[vdW-DF2] TaCo in Cmcm, (110) surface, 8.5 Å film: work function = 4.5 eV
[hybrid DFT (HSE06)] Ti₅WGe₂Si₂ in Cmmm, (100) facet, 3.5 Å thick film: work function = 3.9 eV
[DFT (r2SCAN)] Ba3Pd2Ga2 in Immm, (100) surface, 4.3 Å film: work function = 2.7 eV
[hybrid DFT (HSE06)] Hf₄Ru₃Ir in I4/mmm, (100) facet, 6.8 Å thick film: work function = 4.4 eV
[DFT-PBEsol] NbRh in Pmma, (001) facet, 14.4 Å thick film: work function = 4.4 eV
[hybrid DFT (HSE06)] MnPt₂Al, film with its surfaces parallel to the (110) planes, around 12 angstroms thick, outermost aluminum swapped out for zinc: work function = 4.5 eV
[hybrid DFT (HSE06)] Nb₈Pd in Fmmm, (001) facet, 13.7 Å thick film: work function = 4.6 eV
[DFT-PBEsol] AuAg₄, film with its surfaces parallel to the (101̄1) planes, approximately 10 Å thick, {733} in cubic notation: work function = 4.5 eV
[vdW-DF3-opt1] ZrPd2Cu, (100) film, about 8 Å thick ({110} on the underlying tetragonal axes): work function = 4.4 eV
[DFT-PBEsol] Hf3Zn2 in P4/mmm, (101) surface, 9.5 Å film: work function = 4.1 eV
[hybrid DFT (HSE06)] YCu₄Zn₂ in I4/mmm, (101) facet, 3.9 Å thick film: work function = 4.3 eV
[DFT (r2SCAN)] CrRh₅ in Cmmm, (010) facet, 5.6 Å thick film: work function = 4.8 eV
[DFT (r2SCAN)] Fe4Pt5 in I4/mmm, (110) surface, 5.7 Å film: work function = 4.9 eV
[DFT-PBEsol] Bi2InSbTe6, (010) film, about 10 Å thick (on the ordered crystal's own axes), with Ga for the outermost Sb: work function = 4.2 eV
[DFT (r2SCAN)] Pd₅Au₇, film with its surfaces parallel to the (100) planes, thickness ≈ 13 Å, indexed as {10-12} in the underlying hexagonal cell, Cd substituted for the outermost Au: work function = 4.8 eV
[DFT-PBEsol] Zr₂O in Pnnm, (010) facet, 8.5 Å thick film: work function = 3.8 eV
[DFT (r2SCAN)] ScPd₆Ga₂ in C2/m, (100) facet, 7.6 Å thick film: work function = 4.8 eV
[hybrid DFT (HSE06)] HfPdCu in P4/mmm, (110) facet, 9.5 Å thick film: work function = 4.3 eV
[DFT-PBEsol] CoSb₂O₆ in P3̄1m, (101̄0) facet, 9.0 Å thick film (remark: not the ground state): work function = 5.9 eV
[r2SCAN+rVV10] Hf₆C₃N₂O in C2/m, (100) facet, 6.8 Å thick film: work function = 2.5 eV
[DFT (LDA)] CaNiSi₂ in P6₃/mmc, (112̄0) facet, 5.8 Å thick film: work function = 4.1 eV
[DFT (r2SCAN)] SrAs in P6̄m2, (112̄0) facet, 7.2 Å thick film: work function = 2.8 eV
[r2SCAN+rVV10] Ti5NiGa4 in P4/mmm, (110) surface, 5.9 Å film: work function = 4.2 eV
[DFT-PBEsol] Cs₂Rh₂NiS₄, film with its surfaces parallel to the (110) planes, thickness t ≈ 8 Å (ordered-cell indices): work function = 3.8 eV
[DFT (LDA)] MnFe₂Ga in Immm, (010) facet, 6.0 Å thick film: work function = 4.9 eV
[r2SCAN+rVV10] CoNiCu₃ in I4mm, (110) facet, 5.3 Å thick film: work function = 4.7 eV
[HSEsol+SOC] IrRh2Pt in P4/mmm, (110) surface, 9.6 Å film: work function = 5.5 eV
[r2SCAN+rVV10] Y2PdAuAl4 in Amm2, (010) surface, 8.7 Å film: work function = 4.1 eV
[hybrid DFT (HSE06)] ScGe₃ in Cmcm, (001) facet, 9.5 Å thick film: work function = 4.3 eV
[r2SCAN+rVV10] L21 TaNi₂Ga, (110) facet, 4.2 Å thick film: work function = 4.8 eV
[hybrid DFT (HSE06)] RuNiCu₂ in R3m, (112̄0) facet, 7.7 Å thick film (remark: doubtful: the cells may be in different spin or electronic states, so their differences needn't come from the stated change): work function = 4.3 eV
[r2SCAN+SOC] Ba₃SnN in P6₃/mmc, (112̄0) facet, 15.1 Å thick film: work function = 2.2 eV